Relaxed structures from a DFT study of an O vacancy near the interface of SiO2 on the polar faces of 4H-SiC (model 3)

They can include metastable forms and reference structures, such as a clean host or a free molecule. Learned potentials proposed many of the starting structures, and made any amorphous part.

A periodic cell (C91H8O61Si119, charge -1, net moment 1 μB), relaxed in r2SCAN:
279
Lattice="11.0972 0 0 -0.4268 11.089 0 -0.2774 0.1456 26.3739" pbc="T T T"
C 4.119 4.499 0.598
C 3.272 7.486 0.576
C 0.038 0.053 0.739
C 8.031 0.791 0.661
C 5.028 1.527 0.691
C 1.958 2.185 0.745
C 10.129 3.013 0.719
C 7.131 3.767 0.663
C 1.153 5.222 0.736
C 6.312 6.711 0.75
C 5.507 9.648 0.666
C 9.297 5.968 0.779
C 0.333 8.174 0.782
C 8.51 8.983 0.811
C 2.414 10.411 0.833
Si 3.715 2.754 1.229
Si 9.772 1.264 1.266
Si 6.737 2.03 1.3
Si 0.726 3.499 1.329
Si 8.847 4.243 1.31
Si 5.847 4.983 1.296
Si 2.865 5.742 1.259
Si 8.029 7.204 1.335
Si 5.011 7.942 1.289
Si 4.189 10.886 1.275
Si -0.105 6.456 1.359
Si 2.03 8.658 1.365
Si 10.23 9.447 1.399
Si 7.174 10.186 1.359
Si 1.624 0.544 1.613
C 9.733 1.275 3.192
C 6.73 2.021 3.19
C 3.725 2.76 3.158
C 0.75 3.497 3.222
C 8.857 4.235 3.205
C 5.861 4.979 3.186
C 2.887 5.73 3.171
C -0.095 6.458 3.242
C 8.02 7.215 3.221
C 5.012 7.94 3.188
C 7.168 10.162 3.231
C 4.172 10.887 3.191
C 2.043 8.664 3.252
C 10.18 9.425 3.276
C 1.618 0.542 3.402
Si 6.305 0.297 3.843
Si 8.443 2.508 3.832
Si 5.44 3.254 3.816
Si 2.462 3.999 3.825
Si 7.58 5.473 3.832
Si 4.587 6.214 3.826
Si 6.727 8.431 3.842
Si 3.347 1.047 3.883
Si 0.315 1.791 3.903
Si 10.568 4.734 3.856
Si 1.614 6.942 3.867
Si 9.73 7.694 3.875
Si 3.747 9.167 3.856
Si 0.771 9.885 3.941
Si 8.883 10.652 3.868
C 6.308 0.292 5.735
C 8.444 2.508 5.731
C 5.449 3.252 5.716
C 2.469 3.996 5.728
C 10.579 4.735 5.749
C 7.585 5.471 5.728
C 4.594 6.213 5.723
C 6.729 8.425 5.735
C 3.748 9.17 5.749
C 3.336 1.042 5.768
C 0.327 1.784 5.782
C 1.618 6.947 5.758
C 9.727 7.692 5.764
C 0.768 9.898 5.812
C 8.876 10.645 5.759
Si 1.618 0.55 6.41
Si 9.721 1.282 6.388
Si 6.732 2.018 6.354
Si 3.748 2.769 6.373
Si 0.765 3.51 6.39
Si 8.872 4.238 6.36
Si 5.873 4.98 6.35
Si 2.895 5.716 6.377
Si -0.087 6.46 6.39
Si 8.015 7.196 6.367
Si 5.023 7.933 6.37
Si 2.049 8.666 6.409
Si 10.151 9.413 6.414
Si 7.164 10.147 6.372
Si 4.18 10.891 6.385
C 6.732 2.013 8.234
C 8.883 4.241 8.239
C 5.873 4.979 8.233
C 8.024 7.197 8.247
C 1.615 0.55 8.301
C 9.728 1.276 8.261
C 3.743 2.766 8.253
C 0.772 3.507 8.276
C 2.894 5.717 8.264
C -0.079 6.468 8.276
C 5.022 7.929 8.255
C 2.047 8.67 8.293
C 10.155 9.417 8.301
C 7.168 10.138 8.257
C 4.174 10.887 8.262
Si 7.166 3.747 8.843
Si 10.999 0.055 8.944
Si 8.023 0.779 8.877
Si 5.015 1.531 8.883
Si 2.051 2.279 8.936
Si 10.16 2.997 8.892
Si 4.163 4.482 8.897
Si 1.192 5.231 8.924
Si 9.31 5.973 8.885
Si 6.319 6.706 8.872
Si 3.319 7.432 8.923
Si 0.341 8.191 8.947
Si 8.453 8.91 8.923
Si 5.456 9.653 8.89
Si 2.47 10.397 8.923
C 8.024 0.769 10.749
C 7.172 3.749 10.702
C 6.329 6.708 10.746
C 5.007 1.529 10.763
C 2.056 2.284 10.841
C 10.163 2.988 10.77
C 4.157 4.48 10.786
C 1.188 5.232 10.817
C 9.329 5.976 10.764
C 3.316 7.425 10.821
C 8.464 8.898 10.828
C 5.458 9.646 10.771
C 2.469 10.4 10.809
C -0.103 0.062 10.852
C 0.349 8.205 10.857
Si 6.736 2.016 11.299
Si 8.89 4.24 11.322
Si 5.884 4.979 11.319
Si 8.035 7.152 11.441
Si 5.036 7.914 11.396
Si 7.171 10.136 11.396
Si 4.183 10.886 11.403
Si 1.618 0.557 11.46
Si 9.694 1.297 11.476
Si 3.771 2.773 11.496
Si 0.751 3.505 11.459
Si 2.885 5.697 11.486
Si -0.072 6.473 11.464
Si 2.068 8.686 11.487
Si 10.157 9.431 11.513
C 6.732 1.997 13.106
C 8.916 4.251 13.135
C 5.868 4.986 13.133
C 1.637 0.564 13.328
C 0.728 3.526 13.339
C 5.046 7.883 13.267
C 7.161 10.111 13.268
C 4.208 10.879 13.283
C 9.638 1.309 13.425
C 2.885 5.681 13.42
C -0.049 6.489 13.366
C 8.041 7.107 13.363
C 2.102 8.703 13.407
C 3.804 2.776 13.467
C 10.16 9.453 13.455
Si 6.339 0.33 13.779
Si 6.758 8.352 13.846
Si 3.374 1.016 13.948
Si 8.295 2.659 13.884
Si 5.653 3.298 13.904
Si 10.526 4.766 13.902
Si 7.551 5.262 13.89
Si 4.639 6.141 13.867
Si 0.303 1.793 13.95
Si 1.663 6.982 14.027
Si 9.732 7.68 14.01
Si 3.867 9.157 13.973
Si 0.817 9.956 14.031
Si 8.798 10.658 14.019
Si 2.406 3.932 14.122
C 7.17 3.734 15.12
O 6.463 0.544 15.394
O 10.139 4.938 15.489
O 4.849 5.956 15.481
H 9.721 7.674 15.49
O 6.73 8.26 15.471
O 3.41 0.772 15.557
O 4.242 9.122 15.607
O 2.124 3.764 15.712
O 1.749 7.174 15.663
O 0.997 10.103 15.665
O 8.475 10.662 15.654
H 7.179 3.736 16.205
Si 2.222 0.185 16.506
Si 5.572 8.738 16.499
Si 7.123 11.098 16.463
O 1.219 1.377 16.829
Si 10.489 4.837 17.068
Si 4.703 6.057 17.079
Si 1.822 6.748 17.224
Si 1.591 2.976 17.317
O 6.313 9.947 17.292
O -0.109 3.362 17.361
O 7.91 1.209 17.463
O 0.575 5.829 17.513
O 3.18 5.959 17.53
O 5.264 7.525 17.517
O 5.488 4.855 17.798
O 2.514 10.682 17.825
O 9.295 5.501 17.984
O 1.752 7.885 18.386
Si 7.605 1.692 18.95
O 7.054 3.208 19.004
Si 5.717 4.102 19.204
Si 9.586 6.259 19.401
O 10.461 7.644 19.428
Si 2.498 10.565 19.425
O 6.52 0.717 19.678
O 4.499 3.15 19.659
Si 0.863 8.212 19.709
O 8.992 1.612 19.785
O 3.793 9.646 19.84
O 1.114 9.816 19.893
O 8.136 6.683 19.972
O 3.014 0.935 20.135
O 5.956 5.223 20.347
O 10.362 5.163 20.334
O 5.829 7.878 20.473
Si 3.827 2.185 20.773
Si 6.739 6.572 20.757
Si 4.73 8.961 20.972
O 1.318 7.58 21.152
Si 6.262 0.614 21.285
Si 9.045 1.685 21.387
O 5.012 1.544 21.69
O 5.552 10.164 21.704
O 2.924 3.063 21.783
Si 10.334 4.498 21.799
O 9.414 3.174 21.852
O 10.125 0.654 21.998
O 7.598 1.217 21.985
O 3.761 8.18 21.999
O 2.817 5.714 22.097
O 7.089 6.437 22.344
Si 2.449 7.285 22.271
O 0.684 4.184 22.423
Si 2.286 4.276 22.617
O 9.612 5.558 22.766
O 8.743 9.635 23.252
Si 8.226 6.014 23.402
Si 9.503 11.057 23.436
O 2.017 7.599 23.847
O -0.125 11.019 24.109
O 2.673 4.216 24.213
O 8.659 7.277 24.3
Si 8.061 8.742 24.416
O 9.034 0.827 24.464
O 7.713 4.94 24.471
O 6.454 8.628 24.521
O 5.25 4.098 24.608
O 7.16 2.44 24.654
O 3.962 9.113 24.675
O 5.957 11.113 24.66
O 4.088 6.406 24.753
Si 3.17 7.731 25.033
Si 3.902 4.823 25.101
Si 7.595 0.997 25.18
Si 6.742 3.881 25.182
Si 5.384 9.682 25.183
Si 0.823 0.392 25.556
O 1.365 1.966 25.698
O 8.551 9.433 25.786
O 1.748 10.548 25.781
H 4.756 1.656 25.966
H 9.887 3.181 25.994
H 0.824 5.36 26.011
H 6.056 6.853 26.029
H 9.053 6.129 26.063
H 0.055 8.331 26.059

A periodic cell (C91H8O61Si119, charge -1, net moment 1 μB), relaxed in r2SCAN:
279
Lattice="11.0972 0 0 -0.4268 11.089 0 -0.2774 0.1456 26.3739" pbc="T T T"
C 4.124 4.5 0.596
C 3.273 7.488 0.578
C 0.039 0.057 0.739
C 8.032 0.792 0.663
C 5.031 1.53 0.691
C 1.96 2.188 0.744
C 10.131 3.016 0.72
C 7.137 3.769 0.666
C 1.156 5.225 0.736
C 6.314 6.713 0.75
C 5.508 9.648 0.666
C 9.299 5.972 0.782
C 0.334 8.178 0.782
C 8.511 8.986 0.813
C 2.416 10.414 0.831
Si 3.718 2.756 1.231
Si 9.773 1.268 1.269
Si 6.739 2.032 1.305
Si 0.728 3.502 1.331
Si 8.851 4.247 1.315
Si 5.852 4.985 1.298
Si 2.867 5.743 1.26
Si 8.031 7.207 1.339
Si 5.013 7.944 1.294
Si 4.19 10.889 1.277
Si -0.103 6.46 1.361
Si 2.031 8.662 1.368
Si 10.231 9.45 1.401
Si 7.175 10.188 1.363
Si 1.627 0.548 1.613
C 9.734 1.281 3.192
C 6.732 2.027 3.191
C 3.727 2.765 3.158
C 0.752 3.503 3.222
C 8.859 4.241 3.207
C 5.864 4.984 3.186
C 2.889 5.734 3.17
C -0.093 6.464 3.242
C 8.02 7.221 3.222
C 5.014 7.945 3.189
C 7.169 10.168 3.232
C 4.174 10.893 3.19
C 2.045 8.67 3.252
C 10.181 9.431 3.275
C 1.619 0.548 3.401
Si 6.306 0.303 3.847
Si 8.444 2.514 3.836
Si 5.442 3.26 3.819
Si 2.464 4.005 3.827
Si 7.581 5.479 3.835
Si 4.589 6.22 3.829
Si 6.729 8.438 3.847
Si 3.35 1.053 3.883
Si 0.316 1.797 3.905
Si 10.57 4.74 3.858
Si 1.616 6.949 3.868
Si 9.731 7.7 3.876
Si 3.748 9.174 3.858
Si 0.773 9.891 3.942
Si 8.884 10.658 3.871
C 6.309 0.301 5.738
C 8.445 2.517 5.731
C 5.451 3.261 5.717
C 2.471 4.004 5.729
C 10.58 4.744 5.749
C 7.586 5.481 5.728
C 4.596 6.222 5.723
C 6.73 8.435 5.738
C 3.339 1.05 5.766
C 0.328 1.792 5.781
C 1.62 6.956 5.757
C 9.728 7.7 5.762
C 3.749 9.18 5.751
C 0.77 9.906 5.81
C 8.877 10.654 5.759
Si 1.621 0.559 6.408
Si 9.721 1.29 6.391
Si 6.734 2.027 6.359
Si 3.752 2.777 6.376
Si 0.765 3.518 6.39
Si 8.872 4.247 6.363
Si 5.875 4.989 6.354
Si 2.897 5.726 6.377
Si -0.088 6.47 6.39
Si 8.017 7.206 6.371
Si 5.024 7.943 6.374
Si 2.051 8.676 6.411
Si 10.151 9.421 6.412
Si 7.166 10.158 6.378
Si 4.181 10.901 6.39
C 6.735 2.024 8.238
C 8.881 4.252 8.239
C 5.875 4.99 8.236
C 8.024 7.209 8.248
C 1.62 0.56 8.293
C 9.729 1.286 8.262
C 3.748 2.775 8.255
C 0.771 3.517 8.273
C 2.895 5.729 8.261
C -0.081 6.481 8.274
C 5.022 7.942 8.257
C 2.049 8.682 8.294
C 10.156 9.427 8.294
C 7.169 10.153 8.262
C 4.176 10.9 8.269
Si -0.091 0.064 8.937
Si 8.025 0.794 8.891
Si 5.023 1.544 8.895
Si 2.052 2.288 8.929
Si 10.155 3.008 8.893
Si 7.168 3.756 8.853
Si 4.164 4.494 8.896
Si 1.192 5.244 8.914
Si 9.308 5.982 8.889
Si 6.319 6.719 8.874
Si 3.319 7.444 8.925
Si 0.342 8.205 8.943
Si 8.454 8.924 8.923
Si 5.458 9.666 8.896
Si 2.471 10.409 8.929
C 7.17 3.761 10.71
C 6.327 6.724 10.745
C -0.091 0.071 10.83
C 8.027 0.788 10.766
C 5.019 1.544 10.779
C 2.055 2.295 10.829
C 10.154 3.001 10.767
C 4.155 4.495 10.783
C 1.187 5.25 10.803
C 9.324 5.986 10.767
C 3.314 7.439 10.828
C 0.351 8.221 10.85
C 8.466 8.916 10.825
C 5.459 9.661 10.776
C 2.471 10.413 10.822
Si 6.748 2.04 11.35
Si 5.885 4.993 11.319
Si 0.741 3.523 11.419
Si 8.879 4.249 11.351
Si -0.077 6.492 11.447
Si 8.034 7.171 11.44
Si 5.038 7.93 11.397
Si 7.174 10.155 11.403
Si 4.188 10.901 11.412
Si 1.614 0.571 11.458
Si 9.708 1.298 11.479
Si 3.771 2.784 11.487
Si 2.881 5.708 11.476
Si 2.064 8.698 11.495
Si 10.161 9.45 11.506
C 5.859 5.009 13.123
C 6.744 2.027 13.163
C 8.897 4.275 13.165
C 1.629 0.592 13.34
C 0.71 3.552 13.283
C -0.054 6.519 13.338
C 8.036 7.138 13.349
C 5.042 7.903 13.268
C 7.159 10.133 13.274
C 4.207 10.893 13.293
C 9.675 1.301 13.386
C 3.792 2.79 13.448
C 2.872 5.691 13.43
C 2.098 8.712 13.435
C 10.165 9.467 13.453
Si 6.342 0.356 13.793
Si 6.759 8.374 13.841
Si 3.373 1.032 13.93
Si 5.658 3.341 13.948
Si 10.51 4.804 13.851
Si 7.527 5.293 13.924
Si 4.64 6.158 13.859
Si 0.279 1.835 13.96
Si 8.322 2.681 14.03
Si 2.39 3.927 14.027
Si 1.638 6.985 14.033
Si 9.724 7.701 13.992
Si 3.869 9.172 13.976
Si 0.811 9.978 14.029
Si 8.808 10.683 13.995
C 7.096 3.853 15.16
O 6.436 0.52 15.42
O 10.234 5.039 15.466
O 4.816 5.999 15.48
H 9.72 7.689 15.474
O 6.72 8.268 15.47
O 3.4 0.821 15.559
O 2.006 3.616 15.646
O 4.231 9.138 15.618
O 8.49 10.683 15.644
O 1.667 7.081 15.693
O 0.995 10.149 15.68
Si 0.817 2.523 16.154
H 7.144 3.812 16.241
Si 2.314 0.13 16.539
Si 5.571 8.752 16.5
Si 7.135 11.1 16.456
Si 10.486 4.811 17.032
O 1.394 1.339 17.107
Si 4.721 6.068 17.075
O -0.274 3.235 17.158
Si 1.815 6.629 17.24
O 6.336 9.944 17.3
O 7.927 1.198 17.478
O 3.202 5.884 17.528
O 5.244 7.542 17.526
O 0.674 5.582 17.604
O 5.514 4.875 17.81
O 2.622 10.579 17.816
O 9.328 5.452 17.983
O 1.722 7.783 18.381
Si 7.6 1.671 18.959
O 7.013 3.173 19.027
Si 5.691 4.088 19.202
Si 9.592 6.195 19.418
O 10.457 7.584 19.443
Si 2.526 10.511 19.421
O 4.435 3.139 19.605
O 6.534 0.67 19.683
Si 0.863 8.16 19.706
O 8.984 1.635 19.805
O 1.124 9.771 19.842
O 3.803 9.602 19.882
O 8.13 6.589 19.973
O 3.012 0.911 20.084
O 10.372 5.092 20.339
O 5.917 5.181 20.376
O 5.856 7.844 20.496
Si 3.82 2.157 20.749
Si 6.736 6.516 20.775
Si 4.75 8.917 21.004
O 1.327 7.568 21.16
Si 6.264 0.582 21.287
Si 9.03 1.683 21.41
O 5.008 1.524 21.656
O 5.556 10.138 21.726
O 2.91 3.034 21.753
Si 10.337 4.47 21.826
O 9.389 3.168 21.902
O 10.116 0.648 22.001
O 7.584 1.204 21.995
O 3.782 8.125 22.019
O 2.794 5.682 22.096
Si 2.449 7.257 22.286
O 0.684 4.134 22.445
O 7.099 6.383 22.357
Si 2.289 4.239 22.624
O 9.644 5.577 22.758
O 8.742 9.63 23.255
Si 8.25 5.996 23.413
Si 9.5 11.052 23.444
O 2.009 7.591 23.851
O -0.126 11.021 24.11
O 2.706 4.177 24.206
O 8.655 7.272 24.3
Si 8.055 8.737 24.418
O 9.028 0.828 24.461
O 7.776 4.901 24.476
O 6.448 8.619 24.515
O 5.282 4.137 24.6
O 7.137 2.428 24.657
O 4.073 6.404 24.745
O 3.959 9.11 24.672
O 5.958 11.103 24.657
Si 3.164 7.731 25.041
Si 3.916 4.821 25.103
Si 7.59 0.992 25.186
Si 6.761 3.879 25.188
Si 5.381 9.675 25.186
Si 0.824 0.395 25.56
O 1.365 1.969 25.695
O 8.543 9.434 25.785
O 1.749 10.551 25.778
H 4.76 1.659 25.966
H 9.888 3.186 25.995
H 0.825 5.364 26.011
H 6.055 6.856 26.029
H 9.056 6.132 26.067
H 0.057 8.336 26.059

A periodic cell (C91H8O61Si119, charge +2), relaxed in r2SCAN:
279
Lattice="11.0972 0 0 -0.4268 11.089 0 -0.2774 0.1456 26.3739" pbc="T T T"
C 4.125 4.498 0.597
C 3.275 7.486 0.587
C 0.04 0.052 0.74
C 8.033 0.788 0.663
C 5.032 1.526 0.692
C 1.962 2.184 0.745
C 10.132 3.011 0.721
C 7.138 3.765 0.665
C 1.157 5.221 0.738
C 5.509 9.645 0.669
C 9.3 5.966 0.784
C 6.314 6.709 0.752
C 0.335 8.172 0.785
C 8.511 8.983 0.814
C 2.417 10.41 0.835
Si 3.719 2.752 1.223
Si 9.774 1.262 1.26
Si 6.741 2.028 1.296
Si 0.729 3.497 1.324
Si 8.851 4.241 1.308
Si 5.853 4.981 1.292
Si 2.868 5.739 1.256
Si 8.032 7.203 1.332
Si 5.014 7.941 1.29
Si 4.191 10.884 1.271
Si -0.102 6.455 1.356
Si 2.03 8.658 1.366
Si 10.232 9.446 1.395
Si 7.175 10.184 1.358
Si 1.627 0.544 1.611
C 9.734 1.274 3.195
C 6.733 2.02 3.193
C 3.729 2.759 3.16
C 0.752 3.496 3.224
C 8.86 4.234 3.209
C 5.865 4.978 3.189
C 2.89 5.727 3.175
C -0.092 6.457 3.247
C 8.022 7.214 3.225
C 5.015 7.939 3.194
C 7.17 10.161 3.236
C 4.174 10.886 3.194
C 2.045 8.664 3.258
C 10.182 9.423 3.279
C 1.62 0.541 3.406
Si 6.307 0.296 3.837
Si 8.445 2.506 3.824
Si 5.443 3.253 3.808
Si 2.465 3.998 3.816
Si 10.571 4.733 3.847
Si 7.582 5.472 3.825
Si 4.59 6.213 3.82
Si 6.729 8.43 3.837
Si 3.749 9.166 3.85
Si 3.35 1.046 3.873
Si 0.316 1.79 3.894
Si 1.616 6.941 3.86
Si 9.732 7.693 3.867
Si 0.773 9.883 3.933
Si 8.884 10.65 3.861
C 6.31 0.291 5.741
C 8.445 2.508 5.735
C 5.453 3.251 5.72
C 2.472 3.995 5.732
C 7.587 5.471 5.732
C 4.596 6.212 5.728
C 6.731 8.425 5.742
C 3.339 1.041 5.771
C 0.329 1.783 5.785
C 10.581 4.734 5.753
C 1.621 6.946 5.763
C 9.729 7.69 5.768
C 3.75 9.169 5.755
C 0.77 9.897 5.816
C 8.877 10.644 5.764
Si 6.734 2.017 6.342
Si 8.872 4.239 6.346
Si 5.876 4.979 6.339
Si 1.621 0.548 6.39
Si 9.721 1.28 6.372
Si 3.752 2.769 6.358
Si 0.767 3.509 6.371
Si 2.897 5.716 6.363
Si -0.086 6.459 6.377
Si 8.017 7.196 6.357
Si 5.025 7.932 6.361
Si 2.052 8.665 6.397
Si 10.152 9.41 6.399
Si 7.165 10.146 6.362
Si 4.182 10.889 6.373
C 6.735 2.012 8.242
C 8.883 4.242 8.244
C 5.875 4.979 8.239
C 1.618 0.548 8.303
C 9.728 1.276 8.265
C 3.748 2.766 8.256
C 0.773 3.507 8.279
C 2.895 5.717 8.27
C -0.079 6.468 8.283
C 8.024 7.197 8.253
C 5.023 7.929 8.263
C 2.048 8.669 8.3
C 10.155 9.414 8.304
C 7.169 10.138 8.266
C 4.176 10.886 8.271
Si 7.166 3.748 8.832
Si 11 0.05 8.912
Si 8.022 0.777 8.861
Si 5.019 1.53 8.869
Si 2.056 2.278 8.901
Si 10.157 3 8.862
Si 4.168 4.484 8.88
Si 1.193 5.233 8.9
Si 9.308 5.975 8.874
Si 6.319 6.707 8.863
Si 3.322 7.432 8.911
Si 0.342 8.19 8.932
Si 8.452 8.908 8.911
Si 5.458 9.651 8.883
Si 2.474 10.394 8.905
C 7.172 3.749 10.707
C 8.021 0.766 10.763
C 5.013 1.528 10.769
C 2.06 2.281 10.839
C 10.162 2.99 10.77
C 4.159 4.483 10.788
C 1.189 5.236 10.829
C 9.326 5.977 10.77
C 6.328 6.71 10.753
C 3.315 7.426 10.832
C 8.463 8.898 10.836
C 5.458 9.647 10.781
C 2.475 10.393 10.822
C 0.348 8.205 10.863
C -0.526 11.146 10.851
Si 6.737 2.024 11.298
Si 8.881 4.247 11.309
Si 5.887 4.984 11.31
Si 1.63 0.543 11.396
Si 9.69 1.288 11.397
Si 0.755 3.511 11.379
Si 8.03 7.154 11.434
Si 5.038 7.915 11.393
Si 7.169 10.127 11.398
Si 4.192 10.885 11.398
Si 3.785 2.775 11.458
Si 2.893 5.702 11.465
Si -0.082 6.479 11.452
Si 2.064 8.677 11.483
Si 10.151 9.42 11.502
C 6.739 1.999 13.117
C 8.911 4.252 13.137
C 5.866 4.989 13.133
C 1.633 0.564 13.343
C 5.04 7.886 13.276
C 7.159 10.113 13.28
C 4.207 10.882 13.294
C 0.727 3.517 13.371
C 2.881 5.683 13.443
C -0.054 6.489 13.371
C 8.034 7.111 13.374
C 2.097 8.702 13.425
C 9.644 1.31 13.489
C 3.813 2.777 13.469
C 10.155 9.449 13.468
Si 0.29 1.766 13.607
Si 6.344 0.333 13.795
Si 3.399 1.021 13.931
Si 8.282 2.68 13.905
Si 5.674 3.31 13.909
Si 10.494 4.792 13.876
Si 7.543 5.28 13.89
Si 4.654 6.149 13.878
Si 6.749 8.354 13.862
Si 2.451 3.94 14.005
Si 1.647 6.986 14.044
Si 9.719 7.676 14.018
Si 3.867 9.156 13.979
Si 0.8 9.929 14.027
Si 8.787 10.629 14.042
C 7.175 3.753 15.135
O 6.462 0.558 15.409
O 10.178 4.906 15.498
O 4.853 5.946 15.489
H 9.724 7.66 15.501
O 6.705 8.265 15.487
O 3.385 0.842 15.562
O 4.215 9.148 15.62
O 2.087 3.671 15.708
O 1.7 7.148 15.691
O 0.992 10.135 15.671
O 8.474 10.674 15.673
H 7.164 3.759 16.221
Si 5.552 8.755 16.517
Si 7.115 11.11 16.491
Si 1.903 11.175 16.516
Si 1.149 2.852 16.68
O 1.313 1.33 16.971
Si 10.439 4.948 17.079
Si 4.723 6.057 17.092
O -0.181 3.365 17.346
Si 1.842 6.728 17.252
O 6.295 9.96 17.304
O 7.926 1.22 17.478
O 0.672 5.68 17.537
O 3.183 5.886 17.5
O 5.215 7.542 17.526
O 5.509 4.858 17.801
O 2.58 10.646 17.841
O 9.29 5.57 17.996
O 1.741 7.844 18.404
Si 7.605 1.683 18.981
O 7.032 3.194 19.016
Si 5.707 4.099 19.22
O 10.461 7.643 19.433
Si 9.567 6.279 19.476
Si 2.519 10.558 19.468
O 4.438 3.158 19.594
O 6.526 0.692 19.681
Si 0.86 8.211 19.743
O 9.001 1.635 19.796
O 3.8 9.656 19.885
O 1.113 9.822 19.856
O 8.111 6.667 20.012
O 2.988 0.979 20.065
O 10.365 5.131 20.311
O 5.928 5.211 20.363
O 5.814 7.865 20.496
Si 3.821 2.199 20.769
Si 6.71 6.557 20.811
Si 4.736 8.955 21.025
O 1.312 7.6 21.175
Si 6.267 0.607 21.297
Si 9.047 1.692 21.412
O 5.002 1.543 21.654
O 2.904 3.084 21.742
O 5.559 10.166 21.731
Si 10.332 4.504 21.815
O 9.412 3.185 21.863
O 10.117 0.646 21.999
O 7.586 1.244 21.98
O 3.748 8.184 22.026
O 2.799 5.722 22.091
Si 2.438 7.289 22.311
O 0.683 4.191 22.425
O 7.058 6.408 22.384
Si 2.285 4.284 22.63
O 9.604 5.612 22.709
O 8.741 9.628 23.254
Si 8.23 6.008 23.422
Si 9.502 11.048 23.447
O 1.996 7.604 23.869
O -0.122 11.02 24.108
O 2.699 4.2 24.205
O 8.652 7.272 24.315
Si 8.054 8.74 24.422
O 9.027 0.832 24.455
O 7.783 4.89 24.468
O 6.447 8.618 24.516
O 5.281 4.146 24.596
O 7.128 2.423 24.655
O 4.069 6.414 24.748
O 3.954 9.115 24.679
O 5.957 11.102 24.656
Si 3.918 4.831 25.102
Si 3.162 7.738 25.052
Si 7.59 0.989 25.182
Si 6.759 3.876 25.183
Si 5.381 9.675 25.185
Si 0.829 0.39 25.556
O 1.371 1.964 25.698
O 8.542 9.439 25.789
O 1.749 10.543 25.784
H 4.761 1.653 25.966
H 9.889 3.18 25.995
H 0.827 5.36 26.013
H 6.055 6.855 26.03
H 9.059 6.127 26.069
H 0.059 8.33 26.061
